Computed values

At the r2SCAN+rVV10 level, an O atom (in CH3O3S; bonded to S, and to Hf of the surface; one of 2 alike) of the adsorbed product of the step OH* + MeSO3H → O3SMe* + H2O on hydroxylated monoclinic HfO2(-111), with 2.3 terminal OH and 2.3 bridging OH per nm² (coverage 0.76 per nm²) (remark: the product may have lower forms) shows a bond length O-S of 1.48 Å, a bond length O-Hf (to the surface) of 2.24 Å and a height above the adsorbate-free surface's top heavy atom of 0.3 Å.